Relaxed structures from a DFT study of BCl3 adsorbed on bare Au(111)

They can include metastable forms and reference structures, such as a clean host or a free molecule. Learned potentials proposed many of the starting structures, and made any amorphous part.

A slab (Au64BCl3), relaxed in r2SCAN+rVV10 with the first 32 atoms held:
68
Lattice="11.5975 0 0 -5.7987 10.0437 0 0 0 28" pbc="T T F"
Au 0 1.674 5
Au 2.899 1.674 5
Au 5.799 1.674 5
Au 8.698 1.674 5
Au -1.45 4.185 5
Au 1.45 4.185 5
Au 4.349 4.185 5
Au 7.248 4.185 5
Au -2.899 6.696 5
Au 0 6.696 5
Au 2.899 6.696 5
Au 5.799 6.696 5
Au -4.349 9.207 5
Au -1.45 9.207 5
Au 1.45 9.207 5
Au 4.349 9.207 5
Au 1.45 0.837 7.367
Au 4.349 0.837 7.367
Au 7.248 0.837 7.367
Au 10.148 0.837 7.367
Au 0 3.348 7.367
Au 2.899 3.348 7.367
Au 5.799 3.348 7.367
Au 8.698 3.348 7.367
Au -1.45 5.859 7.367
Au 1.45 5.859 7.367
Au 4.349 5.859 7.367
Au 7.248 5.859 7.367
Au -2.899 8.37 7.367
Au 0 8.37 7.367
Au 2.899 8.37 7.367
Au 5.799 8.37 7.367
Au 2.839 0.034 9.717
Au 5.741 0.035 9.718
Au 8.644 0.034 9.717
Au 11.54 0.033 9.717
Au 1.392 2.542 9.717
Au 4.291 2.545 9.718
Au 7.192 2.545 9.719
Au 10.092 2.543 9.717
Au -0.057 5.051 9.716
Au 2.843 5.054 9.718
Au 5.741 5.055 9.72
Au 8.64 5.053 9.718
Au -1.509 7.565 9.718
Au 1.394 7.564 9.718
Au 4.293 7.566 9.718
Au 7.19 7.565 9.718
Au -0.083 1.721 12.106
Au 2.814 1.724 12.106
Au 5.714 1.727 12.103
Au 8.616 1.724 12.103
Au -1.534 4.23 12.104
Au 1.369 4.229 12.104
Au 4.265 4.233 12.108
Au 7.164 4.232 12.106
Au -2.988 6.741 12.102
Au -0.085 6.737 12.088
Au 2.821 6.741 12.104
Au 5.715 6.743 12.108
Au -4.437 9.254 12.104
Au -1.539 9.259 12.089
Au 1.372 9.255 12.089
Au 4.268 9.254 12.106
Cl 0.208 6.685 15.421
B -0.098 8.4 15.428
Cl -1.736 8.99 15.428
Cl 1.234 9.522 15.44

A slab (Au64BCl3), relaxed in r2SCAN+rVV10 with the first 32 atoms held:
68
Lattice="11.5975 0 0 -5.7987 10.0437 0 0 0 28" pbc="T T F"
Au 0 1.674 5
Au 2.899 1.674 5
Au 5.799 1.674 5
Au 8.698 1.674 5
Au -1.45 4.185 5
Au 1.45 4.185 5
Au 4.349 4.185 5
Au 7.248 4.185 5
Au -2.899 6.696 5
Au 0 6.696 5
Au 2.899 6.696 5
Au 5.799 6.696 5
Au -4.349 9.207 5
Au -1.45 9.207 5
Au 1.45 9.207 5
Au 4.349 9.207 5
Au 1.45 0.837 7.367
Au 4.349 0.837 7.367
Au 7.248 0.837 7.367
Au 10.148 0.837 7.367
Au 0 3.348 7.367
Au 2.899 3.348 7.367
Au 5.799 3.348 7.367
Au 8.698 3.348 7.367
Au -1.45 5.859 7.367
Au 1.45 5.859 7.367
Au 4.349 5.859 7.367
Au 7.248 5.859 7.367
Au -2.899 8.37 7.367
Au 0 8.37 7.367
Au 2.899 8.37 7.367
Au 5.799 8.37 7.367
Au 2.842 0.032 9.717
Au 5.741 0.034 9.718
Au 8.642 0.034 9.718
Au 11.541 0.032 9.717
Au 1.393 2.539 9.716
Au 4.293 2.542 9.718
Au 7.191 2.544 9.72
Au 10.09 2.542 9.718
Au -0.059 5.054 9.717
Au 2.845 5.053 9.717
Au 5.743 5.055 9.718
Au 8.64 5.055 9.718
Au -1.51 7.567 9.717
Au 1.392 7.567 9.718
Au 4.295 7.567 9.717
Au 7.192 7.566 9.717
Au -0.085 1.719 12.103
Au 2.819 1.718 12.104
Au 5.716 1.722 12.108
Au 8.614 1.722 12.106
Au -1.537 4.23 12.102
Au 1.367 4.227 12.086
Au 4.271 4.229 12.103
Au 7.165 4.232 12.108
Au -2.986 6.743 12.106
Au -0.089 6.747 12.09
Au 2.822 6.747 12.088
Au 5.719 6.743 12.105
Au -4.431 9.254 12.106
Au -1.534 9.257 12.106
Au 1.366 9.259 12.103
Au 4.267 9.256 12.104
Cl 1.399 4.045 15.434
B 1.38 5.786 15.429
Cl -0.137 6.642 15.428
Cl 2.88 6.672 15.431

A slab (Au64BCl3), relaxed in r2SCAN+rVV10 with the first 32 atoms held:
68
Lattice="11.5975 0 0 -5.7987 10.0437 0 0 0 28" pbc="T T F"
Au 0 1.674 5
Au 2.899 1.674 5
Au 5.799 1.674 5
Au 8.698 1.674 5
Au -1.45 4.185 5
Au 1.45 4.185 5
Au 4.349 4.185 5
Au 7.248 4.185 5
Au -2.899 6.696 5
Au 0 6.696 5
Au 2.899 6.696 5
Au 5.799 6.696 5
Au -4.349 9.207 5
Au -1.45 9.207 5
Au 1.45 9.207 5
Au 4.349 9.207 5
Au 1.45 0.837 7.367
Au 4.349 0.837 7.367
Au 7.248 0.837 7.367
Au 10.148 0.837 7.367
Au 0 3.348 7.367
Au 2.899 3.348 7.367
Au 5.799 3.348 7.367
Au 8.698 3.348 7.367
Au -1.45 5.859 7.367
Au 1.45 5.859 7.367
Au 4.349 5.859 7.367
Au 7.248 5.859 7.367
Au -2.899 8.37 7.367
Au 0 8.37 7.367
Au 2.899 8.37 7.367
Au 5.799 8.37 7.367
Au 2.839 0.035 9.717
Au 5.741 0.035 9.718
Au 8.645 0.035 9.716
Au 11.541 0.034 9.717
Au 1.392 2.544 9.717
Au 4.291 2.545 9.718
Au 7.192 2.545 9.718
Au 10.092 2.544 9.717
Au -0.057 5.052 9.717
Au 2.843 5.054 9.718
Au 5.741 5.055 9.72
Au 8.64 5.054 9.718
Au -1.509 7.565 9.718
Au 1.395 7.565 9.718
Au 4.293 7.566 9.718
Au 7.19 7.566 9.718
Au -0.083 1.722 12.106
Au 2.814 1.726 12.105
Au 5.715 1.728 12.102
Au 8.616 1.725 12.103
Au -1.534 4.231 12.104
Au 1.368 4.231 12.105
Au 4.266 4.234 12.108
Au 7.165 4.234 12.106
Au -2.987 6.742 12.103
Au -0.083 6.738 12.089
Au 2.821 6.742 12.104
Au 5.715 6.744 12.108
Au -4.436 9.255 12.105
Au -1.54 9.259 12.089
Au 1.371 9.258 12.088
Au 4.269 9.255 12.105
Cl -0.076 6.724 15.434
B -0.072 8.466 15.43
Cl -1.578 9.34 15.428
Cl 1.438 9.333 15.434

A slab (Au64BCl3), relaxed in rev-vdW-DF2 with the first 32 atoms held:
68
Lattice="11.688 0 0 -5.844 10.1221 0 0 0 28.2184" pbc="T T F"
Au 0 1.687 5.039
Au 2.922 1.687 5.039
Au 5.844 1.687 5.039
Au 8.766 1.687 5.039
Au -1.461 4.218 5.039
Au 1.461 4.218 5.039
Au 4.383 4.218 5.039
Au 7.305 4.218 5.039
Au -2.922 6.748 5.039
Au 0 6.748 5.039
Au 2.922 6.748 5.039
Au 5.844 6.748 5.039
Au -4.383 9.279 5.039
Au -1.461 9.279 5.039
Au 1.461 9.279 5.039
Au 4.383 9.279 5.039
Au 1.461 0.844 7.425
Au 4.383 0.844 7.425
Au 7.304 0.844 7.425
Au 10.227 0.844 7.425
Au 0 3.374 7.425
Au 2.922 3.374 7.425
Au 5.844 3.374 7.425
Au 8.766 3.374 7.425
Au -1.461 5.905 7.425
Au 1.461 5.905 7.425
Au 4.383 5.905 7.425
Au 7.304 5.905 7.425
Au -2.922 8.435 7.425
Au 0 8.435 7.425
Au 2.922 8.435 7.425
Au 5.844 8.435 7.425
Au 2.863 0.034 9.793
Au 5.787 0.034 9.793
Au 8.713 0.034 9.792
Au 11.632 0.033 9.793
Au 1.404 2.562 9.793
Au 4.326 2.564 9.794
Au 7.249 2.564 9.794
Au 10.172 2.562 9.793
Au -0.056 5.09 9.792
Au 2.867 5.092 9.794
Au 5.788 5.093 9.796
Au 8.709 5.092 9.794
Au -1.519 7.623 9.793
Au 1.407 7.623 9.793
Au 4.328 7.624 9.793
Au 7.248 7.624 9.794
Au -0.081 1.733 12.199
Au 2.84 1.735 12.198
Au 5.763 1.737 12.195
Au 8.686 1.735 12.196
Au -1.543 4.262 12.196
Au 1.382 4.262 12.197
Au 4.302 4.264 12.2
Au 7.223 4.264 12.199
Au -3.006 6.793 12.195
Au -0.081 6.789 12.182
Au 2.844 6.793 12.195
Au 5.763 6.794 12.2
Au -4.466 9.325 12.198
Au -1.547 9.328 12.185
Au 1.384 9.327 12.183
Au 4.305 9.325 12.197
Cl -0.005 6.68 15.636
B -0.027 8.428 15.64
Cl -1.552 9.283 15.635
Cl 1.476 9.322 15.639

A slab (Au64BCl3), relaxed in vdW-DF2 with the first 32 atoms held:
68
Lattice="12.3119 0 0 -6.1559 10.6624 0 0 0 29.7248" pbc="T T F"
Au 0 1.777 5.308
Au 3.078 1.777 5.308
Au 6.156 1.777 5.308
Au 9.234 1.777 5.308
Au -1.539 4.443 5.308
Au 1.539 4.443 5.308
Au 4.617 4.443 5.308
Au 7.694 4.443 5.308
Au -3.078 7.109 5.308
Au 0 7.109 5.308
Au 3.078 7.109 5.308
Au 6.156 7.109 5.308
Au -4.617 9.774 5.308
Au -1.539 9.774 5.308
Au 1.539 9.774 5.308
Au 4.617 9.774 5.308
Au 1.539 0.889 7.821
Au 4.617 0.889 7.821
Au 7.694 0.889 7.821
Au 10.773 0.889 7.821
Au 0 3.554 7.821
Au 3.078 3.554 7.821
Au 6.156 3.554 7.821
Au 9.234 3.554 7.821
Au -1.539 6.22 7.821
Au 1.539 6.22 7.821
Au 4.617 6.22 7.821
Au 7.694 6.22 7.821
Au -3.078 8.886 7.821
Au 0 8.886 7.821
Au 3.078 8.886 7.821
Au 6.156 8.886 7.821
Au 3.009 0.041 10.308
Au 6.095 0.04 10.308
Au 9.182 0.039 10.309
Au 12.251 0.037 10.313
Au 1.478 2.701 10.314
Au 4.555 2.704 10.312
Au 7.635 2.704 10.313
Au 10.713 2.7 10.314
Au -0.059 5.357 10.309
Au 3.02 5.364 10.312
Au 6.095 5.367 10.315
Au 9.171 5.364 10.313
Au -1.604 8.03 10.308
Au 1.484 8.029 10.308
Au 4.56 8.032 10.312
Au 7.631 8.032 10.312
Au -0.093 7.154 12.83
Au -1.643 9.835 12.832
Au 1.454 9.833 12.83
Au -0.093 1.832 12.873
Au 2.982 1.836 12.872
Au 6.06 1.839 12.861
Au 9.141 1.835 12.866
Au -1.635 4.495 12.866
Au 1.449 4.494 12.87
Au 4.522 4.499 12.873
Au 7.599 4.499 12.869
Au -3.178 7.162 12.861
Au 2.99 7.16 12.865
Au 6.061 7.164 12.873
Au -4.716 9.829 12.872
Au 4.528 9.828 12.87
Cl -0.082 7.172 16.493
B -0.092 8.932 16.5
Cl -1.621 9.803 16.491
Cl 1.427 9.821 16.494
